Simulation summary

formula	space group	theory	states at the Fermi level [per eV per atom]
ThMn12-type ZrFe12	-	r²SCAN	0.54
Mg3Zn4	P63/m, No. 176	r²SCAN	0.24
CaPtAu2Ga4	R-3m, No. 166	r²SCAN	0.36
Ba3CaGa4	C2/m	r²SCAN	0.84